DFT results

a-SiO2 slab with 4.1 surface OH per nm², RuO4 adsorbed on a full inhibitor layer of butanoic acid (bound by nPrCOOH + OH* → C4H7O2* + H2O; 3.4 per nm²), less one molecule per cell,, surface cell area 1.45 nm²; r2SCAN+rVV10 (remark: one patch of a glass that a learned potential made; the slab has a lower form); shortest ruthenium–oxygen distance, from the molecule to the surface: 3.00 angstrom; vertical distance of the precursor's Ru above the undisturbed layer's highest heavy atom: -2.2 angstrom; net Bader charge on the adsorbed molecule: -0.05 e